Calculated properties

Si(110) surface with each topmost Si atom capped by one hydrogen atom, reaction Si-H* + PH2(tBu) → Si-PH2* + isobutane (PH2(tBu) = (tert-butyl)phosphine), slab cell with a surface area of 1.25 nm² / ωB97M-V//r2SCAN+rVV10 (remark: r2SCAN+rVV10 missed its lab check on barriers; from a constrained structure, not a true saddle) / activation barrier from the adsorbed state: 4.22 eV / TS energy relative to separated reactants: 3.85 eV
amorphous SiO2 with 4.1 OH per nm², reaction O-[C5H13O2Si]* + Hf(OtBu)4 → O-Hf(OtBu)3* + [C5H13O2Si]OtBu (Hf(OtBu)4 = tetrakis(tert-butoxo)hafnium) at a full inhibitor layer of trimethoxy(propyl)silane (bound by Si(nPr)(OMe)3 + H* → SiC5H13O2* + CH4O; 2.8 per nm²), less one molecule per cell,, 1.45 nm² cell / ωB97M-V//r2SCAN+rVV10 (remark: not checked against measurements; an unconfirmed saddle; crowded by its periodic images; one patch of a glass that a learned potential made; the slab has a lower form) / activation barrier from the adsorbed state: 2.01 eV
H/Si(001)-(2×1) with one subsurface Ge atom under the active site, reaction Si2H6(g) + H* → SiH3* + SiH4(g) (exchange with a surface group; the molecule's Si atom gives one of its own H atoms to the leaving group, and takes the surface's) at a surface Si atom, lateral cell area of 2.36 nm² / rev-vdW-DF2//r2SCAN+rVV10 (remark: not checked against measurements) / activation energy from the adsorbed state: 1.75 eV / transition state energy with respect to the isolated reactants: 1.40 eV / reverse activation energy from the adsorbed products: 1.85 eV / overall activation energy, largest rise from any state to a later one, with desorption included: 1.75 eV